[DFT-r2SCAN] IrRhZnSn (110) (F-43m, cubic), 8.8 Å slab: surface energy γ = 1.30 J/m2
[DFT-r2SCAN] ordered PbS0.5Te0.5 (001) (C2/m, monoclinic), 21.5 Å slab: surface energy γ = 0.30 J/m2
[r²SCAN+D3(BJ)] LiInSi2O6 pyroxene (001), 7.6 Å slab (remark: doubtful: the cell's symmetry or starting geometry may have kept it from a lower structure): surface energy γ = 1.73 J/m2
[DFT-HSE06] MgTa4Rh5 (110) (P4/mmm, tetragonal), 8.2 Å slab (remark: doubtful: it includes the strain energy of another functional's geometry): surface energy γ = 2.45 J/m2
[SOGGA] WRh3 (100) (I4/mmm, tetragonal), 9.5 Å slab (remark: doubtful: it includes the strain energy of another functional's geometry): surface energy γ = 3.31 J/m2
[DFT-PBEsol] TaRhAl2 (110) (P4/mmm, tetragonal), 16.5 Å slab: surface energy γ = 2.22 J/m2
[WC] In2PBi (I-42d), (110) surface, 8.9 Å film (remark: doubtful: it includes the strain energy of another functional's geometry): surface energy γ = 0.45 J/m2
[DFT-PBEsol] 1T-PdSe2 (11-20) (P-3m1, trigonal), 5.6 Å slab: surface energy γ = 0.79 J/m2
[DFT-HSE06] Sr2MgAg (P4/mmm), (110) surface, 11.1 Å film (remark: doubtful: it includes the strain energy of another functional's geometry): surface energy γ = 0.43 J/m2
[MACE-MPA-0 (machine-learned potential)] InGa2BAs4 (010) (Cm, monoclinic), 9.8 Å slab: surface energy γ = 0.33 J/m2
[PET-MAD-S 1.6 (machine-learned potential)] NaMg2AlS4 (100) (I-42m, tetragonal), 9.0 Å slab: surface energy γ = 0.84 J/m2
[DFT-HSE06] HfVO4 (100) (C2/m, monoclinic), 12.1 Å slab: surface energy γ = 1.05 J/m2